## orthorhombic strontium stannate in Pnma
PBE+D3(BJ) results
remark: doubtful: it includes the strain energy of another functional's geometry
E_f: -2.3 eV per atom